* ThTl<sub>3</sub> in Pm-3m: r²SCAN minimum over directions of the r2SCAN phonon-limited resistivity ρ at 300 K 12.51 μΩ·cm, resistivity anisotropy ρ<sub>max</sub>/ρ<sub>min</sub> (r2SCAN) 1, r2SCAN electron-phonon resistivity at 77 K in the Ziman approximation 2.85 μΩ·cm, temperature coefficient of resistivity (TCR) due to electron-phonon scattering at 300 K, calculated with r2SCAN 0.34 % per K, τ<sub>Drude</sub> (300 K, r2SCAN) 9.1 fs, plasma energy ħω_p (r2SCAN) 6.55 eV
* Rb2Pd3Te4 in Fddd, temperature: 300: Boltzmann equation in PET-MAD, on a structure that the potential relaxed and DFT didn't mean lattice thermal conductivity κ<sub>L</sub> at 300 K (BTE, machine learning potential) 0.39 W/m-K, MLIP-BTE lattice thermal conductivity κ<sub>L</sub> in the best-conducting direction at 300 K 0.52 W/m-K, lattice thermal conductivity along the least conductive direction at 300 K (BTE, machine-learned potential) 0.19 W/m-K, MLIP-based Boltzmann-transport lattice thermal conductivity anisotropy (highest/lowest direction) at 300 K 2.76, isotropic average of κ<sub>l</sub> at 300 K in the absence of isotopic disorder (MLFF-based Boltzmann transport calculation) 0.39 W/m-K, average fractional linewidth Γ/ω at T = 300 K from the phonon BTE with an ML potential 4.1 %